First-principles data

PBEsol on HSE06 geometries predicts that a nitrogen-on-arsenic substitution adjacent to a gallium-on-arsenic antisite defect (N$_{\mathrm{As}}$–Ga$_{\mathrm{As}}$) in zinc-blende gallium(III) arsenide (charge +1, spin 1/2, about C1 symmetry, nucleus: Ga with 1 N at 2.03 Å, 1 Ga at 2.46 Å and 2 As at 2.54 to 2.58 Å, 2.46 Å from the atom with the most spin) (remark: rough, as it's sensitive to the k-mesh; the isotropic part lacks core polarization) has an isotropic ⁶⁹Ga hyperfine coupling a of 64.4 MHz and an axial ⁶⁹Ga hyperfine coupling b (A∥ = a + 2b) of 12.6 MHz. PBEsol on HSE06 geometries gives a sulfur-on-oxygen substitution adjacent to an indium-on-gallium substitution (S$_{\mathrm{O}}$–In$_{\mathrm{Ga}}$) in β-gallia (charge +1, spin 1/2, on the O site with 3 Ga at a mean 1.91 Å and the Ga site with 6 O at a mean 2.00 Å, about C1 symmetry, nucleus: Ga with 5 O at 1.93 to 2.08 Å and 1 S at 2.34 Å, 2.34 Å from the atom with the most spin) (remark: this charge is never the stable one; the isotropic part lacks core polarization) an isotropic ⁶⁹Ga hyperfine coupling a of -19.5 MHz and an axial ⁶⁹Ga hyperfine coupling b (A∥ = a + 2b) of 0.34 MHz. r²SCAN on HSE06 geometries predicts that Cd on Ga's site next to Si on Ga's site in wurtzite GaN [P63mc] (charge +1, spin 1/2, about C1 symmetry, nucleus: Ga with 4 N at 1.93 to 1.97 Å, 5.16 Å from the atom with the most spin) (remark: the isotropic part lacks core polarization; in a test radical the isotropic part was over 25% off the all-electron value) has an isotropic ⁶⁹Ga hyperfine coupling a of -23.1 MHz and an axial ⁶⁹Ga hyperfine coupling b (A∥ = a + 2b) of 2.77 MHz. hybrid DFT (HSE06) gives a silicon-on-gallium substitution adjacent to an oxygen-on-phosphorus substitution (Si$_{\mathrm{Ga}}$–O$_{\mathrm{P}}$) in zinc-blende gallium(III) phosphide (charge -1, spin 1/2, about C1 symmetry, nucleus: Ga with 3 P at 2.42 to 2.57 Å and 1 Ga at 2.81 Å, with the most spin) (remark: this charge is never the stable one; the isotropic part lacks core polarization) an isotropic ⁶⁹Ga hyperfine coupling a of 2482 MHz and an axial ⁶⁹Ga hyperfine coupling b (A∥ = a + 2b) of 15.8 MHz. hybrid DFT (HSE06) predicts that Ga on Si's site next to vanadium (V, which isn't a vacancy) on Si's site in 4H-SiC [P63mc] (4H polytype, charge -1, spin 1/2, on the hexagonal site of Si and the quasi-cubic site of Si, about Cs symmetry, nucleus: Ga with 4 C at 1.99 to 2.02 Å, part of the defect, 3.08 Å from the atom with the most spin) (remark: rough, as it's sensitive to the k-mesh; the isotropic part lacks core polarization) has an isotropic ⁶⁹Ga hyperfine coupling a of -0.45 MHz and an axial ⁶⁹Ga hyperfine coupling b (A∥ = a + 2b) of -1.95 MHz. PBEsol on HSE06 geometries gives a silicon-on-germanium substitution adjacent to a gallium-on-germanium substitution (Si$_{\mathrm{Ge}}$–Ga$_{\mathrm{Ge}}$) in rutile germanium oxide (charge 0, spin 1/2, about Cs symmetry, nucleus: Ga with 6 O at 1.89 to 2.08 Å, part of the defect, 2.08 Å from the atom with the most spin) (remark: the isotropic part lacks core polarization) an isotropic ⁶⁹Ga hyperfine coupling a of -29.6 MHz and an axial ⁶⁹Ga hyperfine coupling b (A∥ = a + 2b) of -0.40 MHz.